First-principles data

Within r2SCAN, a Si dopant on an In site (site 2 of 3) in monoclinic Al₂In₃PSb₄ (No. 8) (1 of 9 replaced) (remark: doubtful) is found to have a substitution energy of 1.4 eV.

Ge substituting for Sn in Pd5SnP (P4/mmm) (1 in 4) was studied in optB88-vdW (remark: doubtful: it includes the strain energy of another functional's geometry), where its substitution energy equals 0.3 eV.

A Ta dopant on a Mo site in beta-MoGe₂ (1 of 9 replaced) was studied in BEEF-vdW (remark: doubtful: it includes the strain energy of another functional's geometry), where its substitution energy equals 0.0 eV.

Within r2SCAN+D3(BJ), a S dopant on an O site in cubic AlLa₃O (No. 221) (1 of 8 replaced) (remark: doubtful) is found to have a substitution energy of 3.3 eV.